DFT results

According to LDA, orthorhombic ordered Zr3Sn0.5Ge0.5Si [Amm2] (remark: doubtful: it includes the strain energy of another functional's geometry) has a mixing energy relative to Zr3GeSi and Zr3SnSi in the Cmmm structure of 5.327 meV/atom.